Computed values

Crystal  Case  Method  Remark  Result
the gas-phase protolysis NbBr5 + HCl → NbBr4Cl + HBr  -  PBE0-D3(BJ)//ωB97X-D3(BJ)  the same calculation in ωB97M-V missed its lab check on activation energies  enthalpy of the singlet transition state relative to the separated reactants at 298 K 9.6 kJ/mol
the gas-phase reaction Se(vinyl)2 → SeH(vinyl) + C2H2  -  r²SCAN-D4//ωB97M-V  not checked against measurements  one-step enthalpy of the transition state relative to the reactants at 298 K 301.4 kJ/mol
the gas-phase protolysis Ru(C2H5)Cp(CO)2 + HI → RuCpI(CO)2 + C2H6  -  r²SCAN-D4//ωB97X-D3(BJ)  the same calculation in ωB97M-V missed its lab check on activation energies  enthalpy of the singlet transition state relative to the separated reactants at 298 K 53.3 kJ/mol
gas-phase reaction SiH3(NSi2H6) + HF → SiH2F(NSi2H6) + H2  NSi2H6: disilylamido  CCSD(T)//PBE0-D3(BJ)  not checked against measurements; the barrier from the reactants' complex may be much higher  enthalpy of activation at 298 K (one step, relative to separated reactants) 116.8 kJ/mol
gas-phase ligand exchange MoH2Cp2 + SiH3N(CH3)2 → MoH(N(CH3)2)Cp2 + SiH4  -  PBE0-D3(BJ)//ωB97X-D3(BJ)  not checked against measurements; part of the path wasn't followed, so the barrier may be higher  enthalpy of the singlet transition state relative to the separated reactants at 298 K 222.8 kJ/mol
gas-phase reaction GaH2(NMe2) → GaH + HNMe2  -  PBE0-D3(BJ)  not checked against measurements  one-step enthalpy of the transition state relative to the reactants at 298 K 237.7 kJ/mol; one-step activation entropy at 298 K and 1 bar 14 J/(mol K)
gas-phase reaction V(OEt)4 → VH(OEt)3 + MeCHO  -  ωB97M-V//PBE0-D3(BJ)  not checked against measurements  one-step enthalpy of the transition state relative to the reactants at 298 K 193.4 kJ/mol; one-step Gibbs energy of the transition state relative to the reactants at 298 K and 1 bar 196 kJ/mol; one-step Gibbs energy of the transition state relative to the reactants at 500 K and 1 bar 196 kJ/mol; one-step Gibbs energy of the transition state relative to the reactants at 700 K and 1 bar 196 kJ/mol
the gas-phase reaction BMe2(NiPr2) → BHMe2 + iPrN=CMe2  -  ωB97M(2)//PBE0-D3(BJ)  not checked against measurements  one-step enthalpy of the transition state relative to the reactants at 298 K 205.9 kJ/mol
gas-phase reaction CoCp(CO) + SiH3OH → CoH(OSiH3)Cp(CO)  second reactant: a molecular model of a lone silanol, in its smallest model; surface modeled: silica  PBE0-D3(BJ)//ωB97X-D3(BJ)  not checked against measurements  ΔH‡ (298 K, triplet path, vs. separated reactants) 121.5 kJ/mol
gas-phase reaction HfI4 + Si(OOH)(OSiH3)3 → Hf(OOSi(OSiH3)3)I3 + HI  second reactant: a molecular model of a hydroperoxide; surface modeled: silica  PBE0-D3(BJ)//ωB97X-D3(BJ)  not checked against measurements; another of the model's groups binds in the highest saddle, which may lie too low  enthalpy of the singlet transition state relative to the separated reactants at 298 K -26.7 kJ/mol
gas-phase reaction As(OiPr)3 + H2O → As(OH)(OiPr)2 + iPrOH  -  ωB97M(2)//PBE0-D3(BJ)  not checked against measurements; the barrier from the reactants' complex may be much higher  enthalpy of activation at 298 K (one step, relative to separated reactants) 99.8 kJ/mol
gas-phase reaction H2O + Si(OCH3)(OSiH3)3 → Si(OH)(OSiH3)3 + CH3OH  second reactant: a molecular model of a methoxy group; surface modeled: silica  ωB97M-V//ωB97X-D3(BJ)  not checked against measurements  enthalpy of the singlet transition state relative to the separated reactants at 298 K 275.0 kJ/mol
gas-phase reaction AlH(CH3)Cl → Al(CH3) + HCl  -  r²SCAN+rVV10//PBE0-D3(BJ)  the same calculation in ωB97M-V missed its lab check on main-group barriers; the saddle lies below the separated products  Eyring activation enthalpy at 298 K (single step) 279.6 kJ/mol
gas-phase reaction GeCp2 + H2O → GeCp(OH) + CpH  -  ωB97M(2)//PBE0-D3(BJ)  not checked against measurements; the barrier from the reactants' complex may be much higher  enthalpy of activation at 298 K (one step, relative to separated reactants) 56.1 kJ/mol
gas-phase reaction MoO2I2 + SiH4 → MoO2HI + SiH3I  -  ωB97M-V//PBE0-D3(BJ)  not checked against measurements  enthalpy of activation at 298 K (one step, relative to separated reactants) 112.9 kJ/mol; ΔG‡ (298 K, 1 bar), one step, relative to separated reactants 153 kJ/mol; ΔG‡ (500 K, 1 bar), one step, relative to separated reactants 182 kJ/mol; ΔG‡ (700 K, 1 bar), one step, relative to separated reactants 211 kJ/mol
gas-phase reaction Al(iPr)3 → AlH(iPr)2 + propene  -  ωB97M(2)//PBE0-D3(BJ)  the same calculation in ωB97M-V missed its lab check  one-step enthalpy of the transition state relative to the reactants at 298 K 120.3 kJ/mol